HSE06 predicts that Ba$_{2}$FeO$_{5}$Y in Cmc2$_{1}$, No. 36 has a theoretical energy band gap of 4.21 eV.